Simulation summary

Compound & Space group & Functional & Result \\
\hline
RhCeTe & F$\bar{4}$3m, no. 216 & r²SCAN & magnetisation 0.16 T \\
Rh$_5$Ni$_4$Fe$_4$ & I4/m, no. 87 & r²SCAN & magnetisation 1.37 T; spin polarisation at Fermi level -28 % \\
CuNiRhF6 & P42nm & r²SCAN+U & magnetisation 0.22 T \\
CaFe2O4-type Ti$_2$NaO$_4$ & - & r²SCAN+U & magnetisation 0.16 T; spin polarisation at Fermi level 100 % \\
NbK$_2$Br$_2$Cl$_4$ & C2/m, no. 12 & r²SCAN+rVV10 & magnetisation 0.046 T \\
PaSc$_2$K$_3$Te$_6$ & C2/m, no. 12 & r²SCAN+rVV10 & magnetisation 0.057 T; spin polarisation at Fermi level 82 % \\
AuPtPd & P3m1, no. 156 & r²SCAN & magnetisation 0.094 T; spin polarisation at Fermi level -37 % \\
trigonal AgBr8Mn2Tl & P-3, no. 147 & r²SCAN+U+rVV10 & magnetisation 0.26 T; spin polarisation at Fermi level 100 % \\
Cs2KTiF6 & Immm & r²SCAN+U & magnetisation 0.062 T \\
Ir$_2$HfYb & P4/mmm, no. 123 & r²SCAN & magnetisation 0.067 T; spin polarisation at Fermi level -74 % \\
Pu$_2$K$_2$F$_7$ & Cmmm, no. 65 & r²SCAN & magnetisation 0.62 T; spin polarisation at Fermi level 97 % \\
Ti$_2$ULi$_2$S$_6$ & C2/m, no. 12 & r²SCAN & magnetisation 0.22 T; spin polarisation at Fermi level 100 % \\
SnCu$_2$Tl$_3$Br$_9$ & P$\bar{3}$m1, no. 164 & r²SCAN+rVV10 & magnetisation 0.010 T; spin polarisation at Fermi level -60 % \\
PuURbO$_6$ & C2/m, no. 12 & r²SCAN+U & magnetisation 0.20 T \\
Pu$_7$O$_{12}$ & R$\bar{3}$, no. 148 & r²SCAN+U & magnetisation 1.29 T; spin polarisation at Fermi level 100 % \\
MnSc6O12 & R-3 & r²SCAN+U & magnetisation 0.11 T \\